DFT results

indium zinc oxide (amorphous, 1 In per 2 Zn), O atom (bonded to 3 In and 1 Zn at 1.98 to 2.26 Å), defect-free, quenched sample 3 | LAK on r2SCAN geometries (remark: such values missed their lab check; a learned potential made the glass) | nuclear quadrupole coupling constant C_Q of ¹⁷O -2.27 MHz
indium zinc oxide (amorphous, 2 In per 1 Zn), O atom (bonded to 4 In at 2.12 to 2.34 Å), defect-free, quenched sample 6 | r2SCAN with semicore states (remark: such values missed their lab check; a learned potential made the glass) | nuclear quadrupole coupling constant C_Q of ¹⁷O -2.14 MHz
amorphous Ga2O3, O atom (bonded to 4 Ga; 3.88 Å from the defect) at interstitial H (charge -1; as a hydroxyl; nearest metals Ga at 2.4 Å, Ga at 2.6 Å, Ga at 2.8 Å, Ga at 2.8 Å and Ga at 2.9 Å) | LAK on r2SCAN geometries (remark: such values missed their lab check; a learned potential made the glass; metals trap two of the electrons) | nuclear quadrupole coupling constant C_Q of ¹⁷O 2.93 MHz
amorphous In-Ga-Zn oxide (In:Ga:Zn = 2:1:3), O atom (bonded to 2 Ga and 2 Zn; 3.03 Å from the defect) at an O vacancy holding one H (charge -1; as H on metal; the missing O was bonded to 2 In and 2 Zn; nearest metals Zn at 1.7 Å, In at 1.8 Å, Zn at 2.0 Å, In at 2.4 Å and In at 3.5 Å) | LAK on r2SCAN geometries (remark: such values missed their lab check; a learned potential made the glass; it may ionize in a larger cell; metals trap two of the electrons, and in HSE06 such forms are almost never as stable as charge +1) | nuclear quadrupole coupling constant C_Q of ¹⁷O 4.27 MHz
amorphous In-Ga-Zn oxide (In:Ga:Zn = 2:1:1), O atom (bonded to 2 In, 1 Ga and 1 Zn; 2.38 Å from the defect) at an O vacancy holding one H (charge -1; as H on metal; the missing O was bonded to 1 In, 2 Ga and 1 Zn; nearest metals Ga at 1.6 Å, Ga at 1.6 Å, Zn at 2.1 Å, In at 2.1 Å and In at 3.7 Å) | HSE06 on r2SCAN geometries (remark: such values missed their lab check; a learned potential made the glass; it may ionize in a larger cell; metals trap two of the electrons, and in HSE06 such forms are almost never as stable as charge +1) | nuclear quadrupole coupling constant C_Q of ¹⁷O -1.18 MHz
amorphous InGaZnO_x (In/Ga/Zn molar ratio 5/1/6), O atom (bonded to 2 In and 1 Ga; 3.74 Å from the defect) at an O vacancy holding one H (charge -1; as H on metal; the missing O was bonded to 4 In; nearest metals In at 1.5 Å, In at 2.1 Å, In at 2.2 Å, In at 2.5 Å and Zn at 3.7 Å) | DFT (r2SCAN) (remark: such values missed their lab check; a learned potential made the glass; it may ionize in a larger cell; metals trap two of the electrons, and in HSE06 such forms are almost never as stable as charge +1) | nuclear quadrupole coupling constant C_Q of ¹⁷O 4.12 MHz | quadrupolar asymmetry 0.29
gallium zinc oxide (amorphous, 5 Ga per 1 Zn), O atom (bonded to 3 Ga; 3.57 Å from the defect) at interstitial H (charge -1; as a hydroxyl; nearest metals Ga at 2.5 Å, Zn at 2.5 Å, Ga at 2.6 Å, Ga at 2.7 Å and Ga at 2.9 Å) | DFT (r2SCAN) (remark: such values missed their lab check; a learned potential made the glass; metals trap two of the electrons) | nuclear quadrupole coupling constant C_Q of ¹⁷O 6.10 MHz | quadrupolar asymmetry 0.37
amorphous InGaZnO_x (In/Ga/Zn molar ratio 5/1/3), O atom (bonded to 2 In and 2 Zn; 3.54 Å from the defect) at an O vacancy holding two H (charge +2; as one H on metal and a hydroxyl; the missing O was bonded to 2 In, 1 Ga and 1 Zn; nearest metals In at 2.2 Å, Zn at 2.2 Å, In at 2.3 Å, Ga at 2.3 Å and In at 3.4 Å) | HSE06 on r2SCAN geometries (remark: such values missed their lab check; a learned potential made the glass) | nuclear quadrupole coupling constant C_Q of ¹⁷O -2.70 MHz
amorphous InGaZnO_x (In/Ga/Zn molar ratio 1/4/1), O atom (bonded to 2 In and 1 Ga at 1.84 to 2.10 Å), defect-free, quenched sample 3 | r2SCAN with semicore states (remark: such values missed their lab check; a learned potential made the glass) | nuclear quadrupole coupling constant C_Q of ¹⁷O 4.96 MHz
amorphous-phase In2O3, O atom (bonded to 3 In; to 4 In without the defect; 3.56 Å from the defect) at interstitial H (charge -1; as a hydroxyl; nearest metals In at 2.5 Å, In at 2.6 Å, In at 2.8 Å, In at 2.9 Å and In at 3.3 Å) | HSE06 on r2SCAN geometries (remark: such values missed their lab check; a learned potential made the glass; it may ionize in a larger cell; metals trap two of the electrons, and in HSE06 such forms are almost never as stable as charge +1) | nuclear quadrupole coupling constant C_Q of ¹⁷O 3.92 MHz
indium gallium oxide (amorphous, 1 In per 5 Ga), O atom (bonded to 3 Ga; 2.42 Å from the defect) (the higher in coupling of 2 such) at an O vacancy with two H 4.2 and 7.2 Å away (charge +2; as one H on metal and a hydroxyl; the missing O was bonded to 3 Ga; the metals nearest to the vacant site are Ga at 1.9 Å, Ga at 2.2 Å, Ga at 2.3 Å, Ga at 3.0 Å and Ga at 3.0 Å) | LAK on r2SCAN geometries (remark: such values missed their lab check; a learned potential made the glass) | nuclear quadrupole coupling constant C_Q of ¹⁷O 5.29 MHz
amorphous InGaZnO_x (In/Ga/Zn molar ratio 2/3/1), O atom (bonded to 3 Ga; 3.45 Å from the defect) at interstitial H (charge -1; as a hydroxyl; nearest metals Ga at 2.4 Å, Ga at 2.5 Å, In at 2.6 Å, Ga at 2.7 Å and In at 2.9 Å) | DFT (r2SCAN) (remark: such values missed their lab check; a learned potential made the glass; it may ionize in a larger cell; metals trap two of the electrons, and in HSE06 such forms are almost never as stable as charge +1) | nuclear quadrupole coupling constant C_Q of ¹⁷O 4.28 MHz | quadrupolar asymmetry 0.54